Computed values

Si dangling bond back-bonded to three N atoms near the interface of Si3N4 on the polar faces of Al0.25Ga0.75N, depth 5.1 Å in a-Si3N4 from interface 2 with the N face (000-1) of Al0.25Ga0.75N | HSE06 hybrid DFT (remark: one site in one model; this method missed its lab check) | vertical level above valence band of Al0.25Ga0.75N (charge +1 to 0) 3.44 eV | relaxation energy after the vertical transition (charge +1 to 0) 1.60 eV | vertical level above valence band of Al0.25Ga0.75N (charge 0 to +1) 0.74 eV | relaxation energy after the vertical transition (charge 0 to +1) 1.11 eV | mass-weighted displacement ΔQ between the charge states (+1/0) 2.4 amu^½ Å